DFT results

| Formula | Space group | System | Method | Result |
|---|---|---|---|---|
| C10H10FNO3S | P-1 | - | r²SCAN+rVV10 shifted to the HSE06 gap | static index of refraction (electronic only) 1.77; clamped-ion dielectric permittivity ε(∞) 3.13; index of refraction at 589 nm 1.83; birefringence in the long-wavelength limit 0.376; refractive-index anisotropy at 589 nm 0.438; Abbe coefficient 13 |
| Sn3Ca2O8 | C2/m | - | DFT (r2SCAN) | stiffness matrix element C44 63.3 GPa; stiffness matrix element C55 55.1 GPa; stiffness matrix element C66 31.0 GPa; stiffness matrix element C15 -0.7 GPa; stiffness matrix element C25 -6.9 GPa; stiffness matrix element C35 -30.0 GPa |
| IrRhSr6 | C2/m | - | r²SCAN+rVV10 | spectral width of the indefinite-permittivity range 0.00 eV; average interband ε₂ between 800 and 2500 nm 23 |
| C12H14Br2I4N2Pb | P21/c | - | r²SCAN+rVV10 | in-plane electron mass 0.34 m0; m_e* (DOS) 0.93 m0; conduction band effective density of states N_c at 300 K 2.3e+19 cm⁻³; energy distance from the lowest conduction band to the next 0.35 eV; effective mass of holes 0.77 m0; hole effective mass parallel to the layers 0.51 m0 |
| CoAcRbO4 | P21/m | - | r²SCAN+U shifted to the HSE06 gap | energy at which direct absorption first reaches 1 per micrometre 3.18 eV; calculated absorption onset energy minus bandgap 0.03 eV; energy at which direct absorption first reaches 10 per micrometre 3.63 eV; coefficient of direct absorption for 589 nm light 0.00 per μm; ideal solar cell efficiency for a 0.5 μm thick absorber with direct absorption only 2.8 % |
| CrMn2Tl3Se6 | C2/m | - | DFT (r2SCAN) | D(E_F) with spin-orbit interaction 0.37 per eV per atom |
| TaNaK2Te4 | I-42m | - | r²SCAN+rVV10 | E_form -0.88 eV per atom |
| Pd4MoV | Pmmm | - | DFT (r2SCAN) | total magnetic moment per atom 0.00 μB/atom |
| GaAu2Sr2 | C2/c | - | DFT (r2SCAN) | Sr-4d N(E_F) per eV per Sr atom 0.60; Au-5d N(E_F) per eV per Au atom 0.11; Ga-4s N(E_F) per eV per Ga atom 0.034; Ga-4p N(E_F) per eV per Ga atom 1.18 |
| BaVB2O6 | R-3 | - | r²SCAN+U | rigidity modulus 46.8 GPa; Young's modulus 123 GPa; Poisson ratio 0.31; theoretical density 4.30 g cm⁻³; bulk modulus (K) 85.3 GPa; universal anisotropy index (5G_V/G_R + K_V/K_R − 6) 4.6 |
| FrLuF4 | C2/c | - | DFT (r2SCAN) | E_form -3.83 eV per atom |
| VZr3Te8 | C2/m | - | r²SCAN+rVV10 | ⟨V_Bader⟩(Zr) 14.8 Å3; ⟨V_Bader⟩(V) 12.2 Å3; ⟨V_Bader⟩(Te) 39.1 Å3 |
| Cs2CuCl2F4 | I4/mmm | - | hybrid DFT (HSE06) | size of the largest magnetic moment inside any copper atomic sphere 0.78 μB |
| Y6P5Te | C2/m | - | DFT (r2SCAN) | average interband ε₂ between 800 and 2500 nm 0.25 |
| TlUOsO6 | Imma | - | DFT (r2SCAN) | energy above the convex hull 34 meV/atom; atomisation energy per atom 5.67 eV per atom; theoretical density 8.00 g cm⁻³; formation energy per atom including spin-orbit coupling -2.042 eV per atom |
| Rh5BaSb3 | Cmcm | antimony-121 Mössbauer spectra | DFT (r2SCAN) | site-averaged isomer shift δ_IS (rel. to InSb) 2.04 mm/s |
| Ni2Ir | I4/mmm | - | DFT (r2SCAN) | imaginary part of the interband dielectric function at 0.5 eV 97; imaginary part of the interband dielectric function at 0.75 eV 84; imaginary part of the interband dielectric function at 1 eV 60; imaginary part of the interband dielectric function at 1.25 eV 47; imaginary part of the interband dielectric function at 1.5 eV 37; imaginary part of the interband dielectric function at 2 eV 26 |
| CHN5O2 | P21 | - | r²SCAN+rVV10 shifted to the HSE06 gap | static index of refraction (electronic only) 1.74; clamped-ion dielectric permittivity ε(∞) 3.04; index of refraction at 589 nm 1.78; birefringence in the long-wavelength limit 0.116; refractive-index anisotropy at 589 nm 0.126; Abbe coefficient 30 |
| Mn3FeAs2 | Ibam | - | DFT (r2SCAN) | electric field gradient V_zz at Fe -2.33 ×10²¹ V/m²; Fe quadrupolar asymmetry parameter η_Q 0.76; electric field gradient V_zz at As -0.64 ×10²¹ V/m²; As quadrupolar asymmetry parameter η_Q 0.55; As quadrupolar coupling constant C_Q (absolute value) 4.81 MHz; highest NQR transition frequency for As 2.52 MHz |
| Ga2La5Si | I4/mcm | - | DFT (r2SCAN) | shortest Ga–Ga distance 2.76 angstrom; distance between the nearest lanthanum and gallium atoms 3.19 angstrom; distance between the nearest lanthanum and silicon atoms 3.35 angstrom |
| CuCo5 | Amm2 | - | r²SCAN with spin–orbit coupling | μ_orb of Cu (spins ∥ b) 0.003 μB; orbital moment of Cu for c-axis magnetisation 0.003 μB |
| Y8CuZn2 | C2/m | - | DFT (r2SCAN) | rigidity modulus 21.7 GPa; Young's modulus 57.0 GPa; Poisson ratio 0.31; theoretical density 5.08 g cm⁻³; bulk modulus (K) 50.4 GPa; universal anisotropy index (5G_V/G_R + K_V/K_R − 6) 2.3 |
| NiLa2Ge3 | Fmmm | - | DFT (r2SCAN) | electric field gradient V_zz at Ni 1.00 ×10²¹ V/m²; Ni quadrupolar asymmetry parameter η_Q 0.03; Ni quadrupolar coupling constant C_Q (absolute value) 3.92 MHz; highest NQR transition frequency for Ni 1.96 MHz |
| RbB3H8 | Cmcm | - | DFT (r2SCAN) | hole eff. mass (c direction) 1.7 m0; m_h* (∥ a) 2.0 m0; hole effective mass along the b axis 9.7 m0 |